[GGA-PBEsol] rhombohedral Al8As3Sb5 in R3m, rhombohedral, external pressure of 2 GPa: me* = 0.18 mₑ
[HSE12s] orthorhombic CsNaMgPb in Ama2, orthorhombic: calculated electronic band gap = 0.0 eV
[GGA-PBEsol] tetragonal Sc2Ti2CdSb in I4mm, tetragonal: net magnetic moment μ = 0.1 Bohr magnetons per atom
[GGA-PBEsol] Mg2Y2O5 in P63/mmc: enthalpy of formation = -3.1 eV/atom